First-principles data

r2SCAN meta-GGA run on Fe6B2P (Immm) finished: smallest boron–boron separation d_min = 1.83 Å, nearest-neighbour Fe–B distance = 2.09 Å, nearest-neighbour Fe–P distance = 2.31 Å
r2SCAN meta-GGA run on SnPdBaGe2 (I4mm) finished: average Ba Bader charge = 1.26 e, average Pd Bader charge = -0.69 e, average Sn Bader charge = -0.10 e, average Ge Bader charge = -0.23 e
r2SCAN meta-GGA run on Mn2ThGe2 (I4/mmm) finished: electric field gradient Vzz at Th = 1.85 ×10²¹ V/m², EFG asymmetry parameter η at the Th site = 0.00, absolute value of the nuclear quadrupole coupling constant of thorium = 139 MHz, Th NQR frequency ν_NQR (highest line) = 41.7 MHz, electric field gradient Vzz at Mn = -1.19 ×10²¹ V/m², EFG asymmetry parameter η at the Mn site = 0.00
r2SCAN meta-GGA run on Y3La4 (I4/mmm) finished: energy width ΔE of the hyperbolic window = 0.00 eV, mean interband ε″ (800–2500 nm) = 36
r2SCAN meta-GGA run on IrRh2La4 (Fdd2) finished: 5d-projected electron count per La site in the occupied bands = 2.0, La 5d-band center vs. EF (occupied states) = -2.26 eV, 4f-projected electron count per La site in the occupied bands = 0.2, La 4f-band center vs. EF (occupied states) = -2.25 eV, 4d-projected electron count per Rh site in the occupied bands = 8.4, Rh 4d-band center vs. EF (occupied states) = -2.55 eV
HSE06 hybrid DFT run on InCuIrNb (F-43m) finished: theoretical lowest direct bandgap = 1.51 eV, theoretical fundamental gap including spin–orbit effects = 0.73 eV, theoretical direct band gap with SOC = 1.36 eV
r2SCAN meta-GGA run on AlRu3Ta2 (P4/mmm) finished: magnetic moment per atom = 0.06 Bohr magnetons per atom
r2SCAN meta-GGA run on Co19Ge12 (P1) finished: 3d-projected electron count per Co site in the occupied bands = 7.9, Co 3d-band center vs. EF (occupied states) = -2.24 eV, 4s-projected electron count per Ge site in the occupied bands = 1.5, Ge 4s-band center vs. EF (occupied states) = -9.56 eV, 4p-projected electron count per Ge site in the occupied bands = 3.0, Ge 4p-band center vs. EF (occupied states) = -4.32 eV
r2SCAN meta-GGA run on Ta2Lu2O7Cl2 (C2/m) finished: electron DOS effective mass = 3.6 m_0, effective density of states in the conduction band at 300 K = 1.7e+20 cm^-3, energy of the next conduction band above the lowest one = 0.47 eV, hole effective mass = 3.2 m_0, valence-band density-of-states effective mass = 4.7 m_0, effective density of states in the valence band at 300 K = 2.6e+20 cm^-3
r2SCAN meta-GGA run on GaY4Ge3 (Pmm2) finished: cell volume per atom = 23.0 Å³ per atom
r2SCAN meta-GGA run on Pt5RuNi6 (Immm) finished: ΔEf = -0.07 eV/atom
r2SCAN+rVV10 run on ZnSrSb (C2/m) finished: electric field gradient Vzz at Sr = 1.94 ×10²¹ V/m², EFG asymmetry parameter η at the Sr site = 0.84, absolute value of the nuclear quadrupole coupling constant of strontium = 14.3 MHz, Sr NQR frequency ν_NQR (highest line) = 2.25 MHz, electric field gradient Vzz at Zn = 4.81 ×10²¹ V/m², EFG asymmetry parameter η at the Zn site = 0.73